First-principles data

compound  case  theory  remark  result
amorphous SiO2 with 4.1 OH per 100 Å² of surface  reaction O-H* + Ni(dmap)2 → O-Ni(dmap)* + Hdmap (Ni(dmap)2 = bis(1-dimethylamino-2-propoxo)nickel), 1.45 nm² supercell  r2SCAN+rVV10  a structure isn't fully relaxed; an unconfirmed saddle; its electronic state is in doubt; one patch of a glass that a learned potential made; the slab has a lower form  H-O distance at the transition state (a bond that the reaction forms) 1.40 Å; Ni-O distance at the transition state (a bond that the reaction forms) 2.52 Å; O-H distance at the transition state (a bond that the reaction breaks) 1.06 Å; Ni-O distance at the transition state (a bond that the reaction breaks) 1.96 Å; Ni-N distance at the transition state (a bond that the reaction breaks) 2.10 Å; lower bound on the transition state's imaginary frequency 156 cm-1
TiN(111) with a complete layer of O on the next layer's N sites and H on every third O, carrying the product of O-H* + MoOF4 → O-MoOF3* + HF  reaction MoOF3* + H2 → MoHF3(OH)*, 0.93 nm² supercell  r2SCAN+rVV10  -  H-O distance at the transition state (a bond that the reaction forms) 1.16 Å; Mo-H distance at the transition state (a bond that the reaction forms) 1.82 Å; H-H distance at the transition state (a bond that the reaction breaks) 1.16 Å; lower bound on the transition state's imaginary frequency 1288 cm-1
amorphous HfO2 with 6.7 OH per 100 Å² of surface  reaction C2H6ClOSi* + H* → C2H7ClOSi at a full inhibitor layer of dichlorodimethylsilane (bound by SiMe2Cl2 + H* → SiC2H6Cl* + HCl; 3.3 per nm²), 1.19 nm² supercell  r2SCAN+rVV10  one patch of a glass that a learned potential made; the saddle may be that of another motion  H-O distance at the transition state (a bond that the reaction forms) 0.97 Å; O-H distance at the transition state (a bond that the reaction breaks) 2.61 Å; O-Hf distance at the transition state (a bond that the reaction breaks, shorter of two) 2.37 Å; O-Hf distance at the transition state (a bond that the reaction breaks, longer of two) 3.73 Å; lower bound on the transition state's imaginary frequency 271 cm-1; zero-point correction to the activation barrier -0.03 eV
amorphous WO3 with 4.1 OH per nm² (a model of tungsten's native oxide), carrying the product of Mo(C6H6)2 → Mo(C6H6)* + C6H6  reaction Mo(C6H6)* + H2 → MoH(C6H6)* + H* (with that H on an atom that held the fragment), 1.46 nm² supercell  r2SCAN+rVV10  its electronic state is in doubt; one patch of a glass that a learned potential made; the precursor's own reaction is doubtful  H-O distance at the transition state (a bond that the reaction forms) 1.35 Å; Mo-H distance at the transition state (a bond that the reaction forms) 1.83 Å; H-H distance at the transition state (a bond that the reaction breaks) 0.95 Å; lower bound on the transition state's imaginary frequency 847 cm-1
β-Si3N4(0001) with 6.0 OH and 6.0 NH per nm², carrying the product of O-H* + Ru(acac)2(CO)2 → O-Ru(acac)(CO)2* + Hacac  reaction Ru(acac)(CO)2* + H2 → RuH(CO)2* + Hacac, 1.50 nm² supercell  r2SCAN+rVV10  the precursor's own reaction is doubtful; the slab has a lower form  H-O distance at the transition state (a bond that the reaction forms) 1.27 Å; Ru-H distance at the transition state (a bond that the reaction forms) 1.68 Å; H-H distance at the transition state (a bond that the reaction breaks) 1.09 Å; Ru-O distance at the transition state (a bond that the reaction breaks, shorter of two) 2.09 Å; Ru-O distance at the transition state (a bond that the reaction breaks, longer of two) 2.25 Å; lower bound on the transition state's imaginary frequency 1127 cm-1
amorphous Ta2O5 with 4.7 OH/nm², functionalized by O-H* + MoOF4 → O-MoOF3* + HF  reaction MoOF3* + H2 → MoHF3(OH)*, 1.27 nm² supercell  r2SCAN+rVV10  one patch of a glass that a learned potential made; the precursor's own reaction is doubtful; the slab has a lower form  H-O distance at the transition state (a bond that the reaction forms) 1.24 Å; Mo-H distance at the transition state (a bond that the reaction forms) 1.85 Å; H-H distance at the transition state (a bond that the reaction breaks) 1.03 Å; lower bound on the transition state's imaginary frequency 1657 cm-1
amorphous MoO3 with 4.1 OH/nm² (model of the native oxide on Mo)  reaction C6H11O* + H2 → C6H12O + H* at a full inhibitor layer of 3-hexyne (bound by hexyne + H* → C6H11*; 2.7 per nm²), 1.46 nm² supercell  r2SCAN+rVV10  one patch of a glass that a learned potential made  H-O distance at the transition state (a bond that the reaction forms) 1.34 Å; H-Mo distance at the transition state (a bond that the reaction forms) 1.87 Å; H-H distance at the transition state (a bond that the reaction breaks) 0.92 Å; lower bound on the transition state's imaginary frequency 885 cm-1